Simulation summary

With r2SCAN+rVV10//rev-vdW-DF2, we obtain for Cp(ads) + O(ads) → cyclo[CCHCHCHCH](ads) + OH(ads) on the Ir(100) surface (remark: the same calculation in rev-vdW-DF2 missed its lab check) a transition-state energy relative to the separately adsorbed reactants of 1.09 eV.

Calculations on the reaction Ni(tmeda)* → Ni* + tmeda* on Al-terminated NiAl(100) (tmeda: tetramethylethylenediamine) with harmonic transition-state theory on optB88-vdW//rev-vdW-DF2 (remark: the same calculation in rev-vdW-DF2 missed its lab check on barriers) yield a lg(k_fwd/s⁻¹) at 200 °C of 5.8, a lg(k_fwd/s⁻¹) at 300 °C of 7.2, a lg(k_fwd/s⁻¹) at 400 °C of 8.1 and a log10 of the reverse rate coefficient in s⁻¹ per surface site at 300 °C, for unit coverages of the reacting species of 9.2.

Calculations on Li_i–Ti_Hf in monoclinic HfO2 (charge 0, spin 1/2, about C1 symmetry, nucleus: Ti with 7 O at 2.02 to 2.41 Å and 1 Li at 2.31 Å, part of the defect and with the most spin) with HSE06 (remark: transition-metal guests' couplings missed their lab check; the orbital term is left out, and may be large) yield an A_dip(⁴⁷Ti) (A∥ = A_iso + 2A_dip) of -16.3 MHz.

Calculations on the splitting of surface-bound Si3H8 into adsorbed SiH3SiHSiH3 and one hydrogen adatom on the silicon-terminated (10-12) face of NbSi2 precovered with 16.3 fluorine atoms per square nanometer (1.53 nm² cell) with harmonic transition-state theory on RPBE//rev-vdW-DF2 (remark: the layer has a lower arrangement that the search missed; the surface itself rearranges; counts from the reactant's rearranged layer; may include a further rebuilding of the surface) yield a log10 of the reactive sticking coefficient at 300 °C, neglecting site blocking by the layer of -20.9.

Calculations on a Zn atom (neighbours O at 1.83, 1.86 and 1.97 Å; nearest metal Zn at 2.76 Å; 3.94 Å from the defect) at interstitial H (charge +1; as a hydroxyl; nearest metals Zn at 2.6 Å, In at 2.6 Å, Ga at 2.6 Å, In at 2.7 Å and Zn at 2.8 Å) in InGaZnO4 in the amorphous state with HSE06 on r2SCAN geometries (remark: such values missed their lab check; a learned potential made the glass; includes a lasting rearrangement of the glass) yield a C_Q (e²qQ/h) of ⁶⁷Zn of 52.6 MHz and an electric-field-gradient (EFG) asymmetry η of 0.71.

Calculations on S_As–Ga_As in ZB GaAs (charge 0, spin 1/2, about C1 symmetry, nucleus: S with 4 Ga at 2.43 to 2.52 Å, part of the defect, 4.06 Å from the atom with the most spin) with r2SCAN on HSE06 geometries (remark: sensitive to the k-mesh; the isotropic part lacks core polarization) yield an isotropic ³³S hyperfine constant of -1.08 MHz and a ³³S axial hyperfine coupling constant b (where A∥ = a + 2b) of 0.22 MHz.

With transition-state theory on PBEsol with r2SCAN+rVV10's prefactor, we obtain for a single Ag adatom at a close-packed step of Au(100) (remark: the same calculation in r2SCAN+rVV10 missed its lab check on barriers) a terrace hopping rate per path at 25 °C of 140 s⁻¹, a terrace hopping rate per path at 100 °C of 16000 s⁻¹, a terrace hopping rate per path at 250 °C of 3.7e+06 s⁻¹ and a terrace hopping rate per path at 400 °C of 7.5e+07 s⁻¹.

With r2SCAN ΔSCF on HSE06 geometries, we obtain for an O atom (bonded to 1 Zn at 2.01 Å and 3 In at 2.15 to 2.27 Å; 1.5 Å from the defect's centre; 3.4 Å into the amorphous In3GaZn2O8 from the interface) at an O vacancy (charge 0; 4.0 Å into the amorphous In3GaZn2O8 from the interface) in a stack of a-HfO2/a-In3GaZn2O8 stack (remark: atoms' shifts narrowly missed their lab check; one small model of the interface; includes a wider rearrangement of the stack; atoms move off their sites; the defect has rebonded away from its first site) an O 1s core-electron binding energy shift (ΔCEBE), zeroed at the interior average of the amorphous In3GaZn2O8 film without the defect of -0.14 eV.

With r2SCAN on HSE06 geometries, we obtain for the point defect Os_Ti in rutile (TiO2) (charge 0, spin 1, about D2h symmetry, nucleus: O with 1 Os at 1.95 Å and 2 Ti at 2.00 Å, 1.95 Å from the atom with the most spin, mean of 2 alike) (remark: in a test radical the isotropic part was over 25% off the all-electron value) an a_iso(¹⁷O) of -5.46 MHz and a ¹⁷O anisotropic hfi parameter (A∥ − a)/2 of 3.85 MHz.

With r2SCAN, we obtain for the Rh_Cu-N_i pair in Cu [Fm-3m] (108-site supercell, 3.09 Å apart, sharing 3 host neighbours, N beside 6 Cu) an excess relaxation volume of the pair over the two separated defects combined of -0.3 Å^3, a maximum host-atom displacement of 0.15 Å, a Bader charge on Rh of -0.41 e, a minimum Rh-Cu distance of 2.54 Å, an off-center displacement of Rh of 0.03 Å and a Bader charge on N of -1.19 e.

With r2SCAN, we obtain for an O atom (bonded to 3 Ga at 1.83 to 2.02 Å) in amorphous InGaO_x (In/Ga = 1/5) (defect-free, quenched sample 8) (remark: such values missed their lab check; a learned potential made the glass) a ¹⁷O quadrupole coupling C_Q (eQV_zz/h) of 5.28 MHz and an electric-field-gradient (EFG) asymmetry η of 0.38.

Calculations on aqueous-phase Si–Cl bond breaking by F⁻ attack on a Si(SiH3)3–Cl cluster representing silicon after halogen etching (2 further explicit waters, etchant at 1 mol/L, associative path) with LC-ωPBE-D3(BJ)/SMD//B3LYP-D4 (remark: this method missed its lab check; no saddle was found, so a constrained structure stands in for it) yield a G(TS2) − G(separated reactants) for the Si–Cl bond-breaking step at 25 °C of -24.6 kJ mol⁻¹.

Calculations on vanadium in an interstitial position neighboring a substitutional Au dopant in diamond cubic Si (charge +1, spin 1/2, about C2v symmetry, nucleus: Si with 4 Si at 2.36 to 2.37 Å, 7.07 Å from the atom with the most spin, mean of 2 alike) with HSE06 (remark: the ground state is unsure; may be spin-contaminated; the isotropic part lacks core polarization) yield an isotropic ²⁹Si hyperfine parameter A_iso of 25.3 MHz and an anisotropic ²⁹Si hyperfine constant b (A∥ = a + 2b) of 4.48 MHz.

With HSE06-D3(BJ)//r2SCAN+rVV10 with a ωB97M-V cluster correction, we obtain for the etch step (*Si)GeCl3 + *Ge-Cl → *Si + *Ge + GeCl4(g) (GeCl4 leaving, with a neighbour's Cl; once the site has reacted with 2 Cl2) on Si0.5Ge0.5(100)-2×1 with one Cl saturating the dangling bond of each dimer atom (at the Ge that starts bonded to Cl at 2.18, Cl at 2.18, Cl at 2.19, Cl at 2.78 and Si at 2.53 Å, whose 2.53 Å bond breaks, 1.22 nm² cell) (remark: not checked against measurements; includes the strain of a crowded layer; may include the relief of strain in an etched pit; one random arrangement of the alloy) a ΔEr with products still adsorbed of -0.55 eV.

With r2SCAN ΔSCF on HSE06 geometries, we obtain for an O atom (bonded to 1 H at 0.98 Å, 1 Ga at 1.92 Å and 2 In at 2.23 to 2.47 Å; bonded to the added H; 5.8 Å into the amorphous InGaZnO4 from the interface) at C on O's site with added H (charge +7; 4.6 Å into the amorphous InGaZnO4 from the interface) in a stack of a-Al2O3/a-InGaZnO4 stack (remark: atoms' shifts narrowly missed their lab check; one small model of the interface; includes a wider rearrangement of the stack; an unsure alignment; atoms move off their sites) an O 1s core-electron binding energy shift (ΔCEBE), zeroed at the interior average of the amorphous InGaZnO4 film without the defect of 2.54 eV.

Calculations on the point defect N_O in hexagonal La2O3 [P-3m1] (net spin 0 μB at charge +7 and 1 μB at charge +6, in a metastable form at charge +6) with HISS (remark: it has rearranged away from the named sites; one charge is never the lowest (negative U); an unsure charge correction; this method missed its lab check) yield a (7+/6+) thermodynamic transition level above the valence band edge of 4.26 eV and a (7+/6+) thermodynamic transition level below the conduction band edge of 1.64 eV.

With ωB97M-V/SMD//B3LYP-D4, we obtain for the aqueous cleavage of the Si-H bond of SiH3-H by OH⁻ with N(CH3)4⁺ (3 further explicit waters, etchant at 1 mol/L, its parts already together, associative path) (remark: this method missed its lab check; in ωB97M-V/SMD it lies below a neighboring minimum, so is no barrier from that side) a Gibbs free energy change at 25 °C from the isolated reactants to the third transition state (transfer of hydrogen) of 30.8 kJ mol⁻¹.

With HSE06 ΔSCF on r2SCAN geometries, we obtain for a Ga atom (with a share of the trapped electrons; neighbours O at 1.87, 1.88 and 1.92 Å; nearest metal Zn at 2.39 Å; 3.56 Å from the defect) at an O vacancy holding one H (charge -1; as H on metal; the missing O was bonded to 1 In and 3 Zn; nearest metals Zn at 2.0 Å, Zn at 2.2 Å, In at 2.2 Å, Zn at 2.4 Å and Zn at 3.2 Å) in amorphous In-Ga-Zn-O (In:Ga:Zn = 2:1:3) (remark: not checked against measurements; a learned potential made the glass; it may ionize in a larger cell; metals trap two of the electrons, and in HSE06 such forms are almost never as stable as charge +1; without the cell's charged background, about 0.2 eV higher per unit of positive charge) a ΔEB(Ga 2p) with respect to the pristine-film Ga average of -0.73 eV.

Calculations on the aqueous reaction of water with the SiGe model cluster SiH2(GeH3)-GeH3 that breaks the Si–Ge bond (6 further explicit waters, in pure water, associative path) with r2SCAN-D4/SMD//B3LYP-D4 (remark: this method missed its lab check; the change with temperature is unreliable; ωB97M-V's barriers for Ge and SiGe are far above those from measured etch rates) yield a log10 of the Eyring rate constant per bond (s⁻¹) in pure water at 80 °C of -3.0 and a log10 of the Eyring rate constant per bond (s⁻¹) in pure water at 160 °C of -1.7.

With G0W0@ωB97X-D3(BJ)//ωB97X-D3(BJ), we obtain for gaseous ReF2 (name: rhenium difluoride) (remark: not checked against measurements) a binding energy of the occupied level numbered 1 from the HOMO, degenerate sets counted once of 9.8 eV, a binding energy of the occupied level numbered 2 from the HOMO, degenerate sets counted once of 10.9 eV, a binding energy of the occupied level numbered 3 from the HOMO, degenerate sets counted once of 11.8 eV, a binding energy of the occupied level numbered 4 from the HOMO, degenerate sets counted once of 13.8 eV, a binding energy of the occupied level numbered 5 from the HOMO, degenerate sets counted once of 14.2 eV and a binding energy of the occupied level numbered 6 from the HOMO, degenerate sets counted once of 14.3 eV.

With HSE06, we obtain for C on Si's site next to N on O's site in alpha-quartz SiO2 [P3221] (in its lowest form at each charge) (remark: the supercell may bias an open shell's anisotropy; not checked against measurements) a ΔEf (q = 0) at a hydrostatic volume change ΔV/V0 = -1.5% of -96 meV, a ΔEf (q = 0) at a hydrostatic volume change ΔV/V0 = +1.5% of 100 meV, a change in defect formation energy at -2% biaxial strain in the (001) plane for charge state 0 of -212 meV, a change in defect formation energy at +2% biaxial strain in the (001) plane for charge state 0 of 234 meV, a formation energy at -1% strain under [100] uniaxial stress relative to the unstrained crystal, charge state 0, energetically most favourable orientation of -74 meV and a formation energy at +1% strain under [100] uniaxial stress relative to the unstrained crystal, charge state 0, energetically most favourable orientation of 23 meV.

With BEEF-vdW on rev-vdW-DF2 geometries, we obtain for an ordered monolayer of the amine C18H39N (R-NH2 → RNH2*, R = octadecyl) on bare tetragonal W2N(001), of the β-Mo2N type (remark: not checked against measurements; the uncoated surface has a lower, rebuilt form; a small difference, which magnifies errors) a reaction energy per additional molecule as coverage goes from 3.64 to 5.46 nm⁻² (negative if favourable) of -1.4 eV.

With TASK, we obtain for Al_In point defect close to the interface of amorphous Al2O3 on amorphous In3GaZn2O8 (0.1 Å into the amorphous Al2O3 from interface 1, at a site bonded to 5 O) (remark: one site in one model; shallow levels aren't counted) a q for E_VBM ≤ EF ≤ E_CBM in a-In3GaZn2O8 of 0.00 e.

With PBEsol on HSE06 geometries, we obtain for Na on Al's site in wurtzite AlN [P63mc] (charge 0, spin 1, about Cs symmetry, nucleus: Al with 4 N at 1.87 to 1.89 Å, 1.89 Å from the atom with the most spin, mean of 2 alike) a ²⁷Al quadrupolar coupling constant of 3.35 MHz and a N↑ − N↓ in the atom's Voronoi cell of 0.000 electrons.

Calculations on the bound B–vacancy pair, with the vacancy on the Ru site, in Al3Ru2 [I4/mmm] (B next to 4 Ru and 1 Al, one Al atom moved from its own site to a site of Ru) with r2SCAN yield a Bader charge on B of -0.35 e and a V_Bader(B) of 9.6 Å^3.

With r2SCAN ΔSCF on r2SCAN+rVV10 geometries, we obtain for an N atom (in C6H17N2Si; bonded to 2 C and Si, and to Si of the surface; N-C 1.49 to 1.50 Å, N-Si 2.14 Å, N-surface Si 1.80 Å) of reacted SiMe2(NMe2)2 (split into C6H17N2Si (on N and Si) and H (on N)) on bare β-Si3N4(0001) (coverage 0.67 per nm²) (remark: its lab check passed, but had no case like this; the surface is metastable, as it has a lower form; other products may be lower) a binding energy Eb of the nitrogen 1s level with respect to the vacuum level of the surface without adsorbates (calibrated to one measured line) of 405.11 eV, a ΔBE(N 1s) vs. the substrate peak of 2.47 eV, an initial-state N 1s chemical shift referenced to the substrate signal of 2.28 eV and a N 1s XPS shift due to final-state effects, measured from the substrate's own peak of 0.19 eV.

Calculations on gaseous Si(CF3)2 (name: bis(trifluoromethyl)silicon) with G0W0@ωB97X-D3(BJ)//ωB97X-D3(BJ) yield a binding energy of the occupied level numbered 1 from the HOMO, degenerate sets counted once of 10.7 eV, a binding energy of the occupied level numbered 2 from the HOMO, degenerate sets counted once of 12.4 eV, a binding energy of the occupied level numbered 3 from the HOMO, degenerate sets counted once of 15.4 eV, a binding energy of the occupied level numbered 4 from the HOMO, degenerate sets counted once of 15.8 eV, a binding energy of the occupied level numbered 5 from the HOMO, degenerate sets counted once of 15.8 eV and a binding energy of the occupied level numbered 6 from the HOMO, degenerate sets counted once of 16.2 eV.

Calculations on V_Ge–S_Ge in α-Ge (in its lowest form at each charge) with HSE06 (remark: the spin is unsure; a charge isn't stable at this strain) yield a defect level (+1/0) above Ev with +2% biaxial strain in the (001) plane, in the energetically preferred orientation of -0.075 eV.

Calculations on silver interstitial in amorphous Ta2O5 (charge +2, Fermi level at mid-gap, mean over cells' lowest sites) with r2SCAN (remark: not checked against measurements; a learned potential made the glass) yield a formation energy in the Ag-rich limit (bulk Ag reference) of 1.51 eV and an incorporation energy relative to an isolated Ag atom of -1.37 eV.

With r2SCAN molecular dynamics, we obtain for the recoil ejection of MoF from the surface of clean Mo(100) surface after addition of 7.6 F/nm² (kick along the outward normal to the group MoF as a whole with ligands that it shared with its neighbours, which has 9 Mo-Mo, 1 Mo-F and 1 F-Mo bonds to the surface and whose Mo lies 1.52 Å below the highest atom, 0.79 nm² cell at 0 K, one trajectory after a recoil of 8.575 eV) a MoF displacement along the outward normal at t = 15.12 fs of 0.55 Å, a MoF displacement along the outward normal at t = 32.21 fs of 1.06 Å, a MoF displacement along the outward normal at t = 51.55 fs of 1.54 Å, a MoF displacement along the outward normal at t = 74.42 fs of 2.04 Å, a MoF displacement along the outward normal at t = 100.57 fs of 2.53 Å and a MoF displacement along the outward normal at t = 129.99 fs of 3.02 Å.

With LAK with a full core hole on r2SCAN geometries, we obtain for an O atom (of a hydroxyl; neighbours Ga at 1.98 Å (which has 5 O), Zn at 2.08 Å (5 O), Zn at 2.25 Å (5 O); H at 0.983 Å; 0.98 Å from the defect) at interstitial H (charge +1; as a hydroxyl; nearest metals Zn at 2.5 Å, Ga at 2.5 Å, Zn at 2.5 Å, Zn at 2.6 Å and Ga at 2.8 Å) in amorphous GaZnO_x (Ga/Zn = 1/1) (1 eV broadening, energy scale calibrated to ZnO's measured peak) (remark: such values missed their lab check; a learned potential made the glass; includes a lasting rearrangement of the glass) a leading-edge position of the O K-edge XAS at σ_abs = 0.25 Mb of 533.81 eV, an O K-edge XAS centroid (528–548 eV) of 539.48 eV, a X-ray absorption peak energy Ep (O K edge, 1st of 2 peaks) of 535.5 eV and a photon energy of O K-edge absorption peak 2 of 2 of 538.6 eV.

Calculations on the band of the C-H stretch of CH bonded to two C, Pt and Ru (4 modes per cell) at the reacting site after the step Pt(MeCp)Me3 → C9H15Pt* + H* (Pt(MeCp)Me3 dissociates at a C-H bond of the ring's methyl) on clean Ru(0001) (1.0 nm² cell) with r2SCAN+rVV10 (remark: such values missed their lab check in r2SCAN+rVV10; the product may have lower forms) yield an ω_harm (intensity-weighted mean) of 3172 cm⁻¹, an anharmonic vibrational frequency in the Morse approximation of 3042 cm⁻¹ and a harmonic wavenumber after deuteration (H → D) of 2346 cm⁻¹.